Calculated properties

BEEF-vdW predicts that Mg4Bi (P-3m1) (remark: doubtful) has a density of states within about 0.2 eV of the Fermi energy of 0.475 states/eV per atom. DFT-LDA gives Ti2PtPd (Cmmm) a density of states within about 0.2 eV of the Fermi energy of 1.035 states/eV per atom and a mean carrier speed at the Fermi energy of 3.934 10⁵ m/s. hybrid DFT (HSE06) gives Ga3Al2AsBi4 (Imm2) a density of states within about 0.2 eV of the Fermi energy of 0.018 states/eV per atom. HSE12s gives TaMo2N3 (Amm2) a density of states within about 0.2 eV of the Fermi energy of 0.424 states/eV per atom. OFR2 gives gamma-titanium aluminide (+3.6% shear strain between [001] and [110]) a density of states within about 0.2 eV of the Fermi energy of 0.854 states/eV per atom, a mean carrier speed at the Fermi energy of 3.823 10⁵ m/s, a strain energy per atom of 7.981 meV/atom and a shear stress of 4.444 GPa. DFT (r2SCAN) predicts that TiNbRu3Ga (Amm2) (+3% uniaxial strain along [001]) has a density of states within about 0.2 eV of the Fermi energy of 0.171 states/eV per atom, a strain energy per atom of 10.79 meV/atom and a uniaxial stress (tension positive) of 7.908 GPa. rSCAN gives MnP-type nickel monosilicide (Pnma) (-1% biaxial strain in the (100) plane) a density of states within about 0.2 eV of the Fermi energy of 0.231 states/eV per atom. DFT-LDA predicts that Zr5Si (R32) has a density of states within about 0.2 eV of the Fermi energy of 1.010 states/eV per atom.